Simulation summary

## Ga2TeS (P4/mmm)
DFT (PBE) results
electronic DOS in a window of about ±0.2 eV centered on the Fermi energy: 0.336 states/eV per atom
⟨v_F⟩: 9.090 10⁵ m/s

## LiNiLa2Sb4 (P-4m2), under biaxial strain of +2% in the (100) plane
DFT (PBE) results
electronic DOS in a window of about ±0.2 eV centered on the Fermi energy: 0.451 states/eV per atom
E_strained − E_unstrained: 6.951 meV atom⁻¹
mean in-plane stress (negative in compression): 2.113 GPa